With LDA on r²SCAN+rVV10 geometries, we obtain for a free-standing brookite TiO2(010) slab with 4 cation layers (indices based on a 9.2 × 5.4 × 5.1 Å unit cell, bare surfaces) (remark: not checked against measurements; these methods wrongly put other TiO2 phases below rutile) an energy relative to the bulk rutile (P42/mnm) phase of 401.7 meV per cation and an energy of the crystal that it was cut from relative to the bulk rutile (P42/mnm) phase of -31.7 meV per cation.

With rev-vdW-DF2, we obtain for O2 adsorbed on a (111) iridium surface already carrying 1.2 ethylcyclopentadienyl ligands per square nanometer (lateral cell area: 1.61 nm²) a shortest bond from adsorbate O to surface Ir of 1.98 Å and a O-O bond length within the adsorbate of 1.44 Å.